- complexation equilibrium [Bi(NO<sub>3</sub>)(H<sub>2</sub>O)<sub>7</sub>]²⁺ + NO<sub>3</sub>⁻ ⇌ [Bi(NO<sub>3</sub>)<sub>2</sub>(H<sub>2</sub>O)<sub>4</sub>]⁺ + 3 H<sub>2</sub>O in water, ligand, in any protonation state: nitrate: PBE0-D3(BJ)/SMD//B3LYP-D4 with 12 explicit outer waters (remark: the same calculation in ωB97M-V/SMD missed its lab check; the method's mean absolute error on like measurements is 3.3 log units; a species often fell apart among outer waters; a structure keeps a stray imaginary mode) log stability constant (log₁₀ K) at 25 °C 3.5